Within PBE, In2NP (R3m) (remark: doubtful: the result may have an error that comes from the set-up or the analysis) is found to have an avg. 1NN shell distance (In site) of 2.344 Å.

Within PBE, InAlO3 (Cm) is found to have an avg. 1NN shell distance (In site) of 2.159 Å.